Calculated properties

According to r2SCAN, an extra Cd atom in hydrogenated amorphous silicon carbonitride (SiCN:H) with 39% H (charge 0, mean over cells' lowest sites) (remark: this method missed its lab check; the glass is a bond-switching model) has a distance from Cd to its nearest atom of 2.61 Å. According to r2SCAN ΔSCF on r2SCAN+rVV10 geometries, a Si atom (in C6H15O3Si; bonded to 3 O, and to W of the surface) of reacted Si(OEt)4 (split into C6H15O3Si (on W) and C2H5O (on W)) on bare W(110) (coverage 0.88 per nm²) (remark: not checked against measurements; other products may be lower) has a core-level Si 2p3/2 binding-energy shift (relative to Si bonded to 4 O in gaseous Si(OEt)4, after adding the adsorbate-free surface's work function) of -1.52 eV, an initial-state part of the Si 2p3/2 shift (relative to Si bonded to 4 O in gaseous Si(OEt)4, after adding the adsorbate-free surface's work function) of 1.42 eV and a final-state (screening) part of the Si 2p3/2 shift (relative to Si bonded to 4 O in gaseous Si(OEt)4, after adding the adsorbate-free surface's work function) of -2.94 eV. At the r2SCAN+rVV10 level, Cl/NiSi(010) (coverage 14.2 atoms nm⁻², clean starting surface, Pnma cell with b shortest) (1.13 nm² cell) (remark: a rebuilt layer, which a real surface needn't reach; from a provisional projection; the starting surface has a lower form) shows a mean Cl-Si ICOHP (added Cl bonded to 1 Si) of -7.26 eV and a mean Cl-Si bond order ICOBI (added Cl bonded to 1 Si) of 0.88. At the transition-state theory with Eckart tunneling on ωB97M-V//ωB97X-D3(BJ) level, the gas-phase protolysis Mo(CH2CHCH2)Cp(CO)2 + N2H4 → Mo(NH2NH)Cp(CO)2 + CH3CHCH2 (remark: this method missed its lab check on rates) shows a log10 of the reaction probability per collision (100 °C, high-pressure limit) of -21.3, a log10 of the reaction probability per collision (200 °C, high-pressure limit) of -17.9, a log10 of the reaction probability per collision (300 °C, high-pressure limit) of -15.7 and a log10 of the reaction probability per collision (400 °C, high-pressure limit) of -14.1.